Formula, Symmetry, Case, Method, Result
HfSnSe4, "C2/m, monoclinic", "atomically thin sheet, 2 layers", PBE+D3(BJ), average nearest-neighbor distance 2.688 Å; thickness between the outermost atoms 9.345 Å; mean spacing of neighbouring layers 6.142 Å
orthorhombic iridium monosilicide, -, "(100) facet, 8.4 Å film", PBE, average nearest-neighbor distance 2.387 Å; geometric slab thickness excluding atomic radii 7.290 Å; minimum interatomic distance 2.356 Å